DFT results

| compound | symmetry | functional | formation energy per atom [eV/atom] |
|---|---|---|---|
| orthorhombic ZnNaRbTe2 | Cmc2_1, orthorhombic | r2SCAN+rVV10 | -0.9 |
| trigonal Sc2H2S | P-3m1, trigonal | r²SCAN | -1.3 |
| rhombohedral Th2B | R-3m, rhombohedral | r²SCAN | -0.1 |
| Li2PdTe | F-43m | r2SCAN+rVV10 | -0.7 |
| triclinic Hg2SCN | P-1, triclinic | r2SCAN+D4 | 0.2 |
| hexagonal Li3H2 | P6_3/mmc, hexagonal | rev-vdW-DF2 | -0.3 |
| orthorhombic GaMo2ScB4 | Pmmm, orthorhombic | r²SCAN | -0.5 |
| rhombohedral AlLi2B2 | R-3m, rhombohedral | r2SCAN+rVV10 | -0.1 |